DFT results

When CrPTe (No. 198) is calculated with r2SCAN and PBEsol+U, the ωLO,max is 333 cm⁻¹. When AgSbTeO6 (P-31c) is calculated with r2SCAN, the ωLO,max is 678 cm⁻¹. When (UO2)2(C2O4)(OH)2·2H2O (No. 2) is calculated with r2SCAN and r2SCAN+rVV10, the ωLO,max is 3561 cm⁻¹. We ran r2SCAN on ordered Cd0.25Zn0.75O (No. 156) and found that its ωLO,max is 581 cm⁻¹. When Mg2SnGeP4 (No. 82) is calculated with r2SCAN, the ωLO,max is 404 cm⁻¹. When Tl2MnSnTe4 (I-42m) is calculated with r2SCAN+rVV10 and PBEsol+U, the ωLO,max is 203 cm⁻¹. When Ca2CoSbO6 (No. 14) is calculated with r2SCAN+U and HSE06, the ωLO,max is 738 cm⁻¹. When Ca2ZnBi2 (No. 36) is calculated with r2SCAN and r2SCAN+rVV10, the ωLO,max is 235 cm⁻¹.